First-principles data

r2SCAN+rVV10 predicts that a Cl atom (in Cl3Ta; bonded to Ta) of reacted TaCl5 (split into Cl3Ta (on Ta) and 2 × Cl (on Ta)) on clean Ta(110) surface (adsorbate coverage of 0.81 per nm²) (remark: other products may be lower) has a bond distance R(Cl–Ta) of 2.30 Å and a vertical distance above the highest heavy atom of the adsorbate-free surface of 3.8 Å.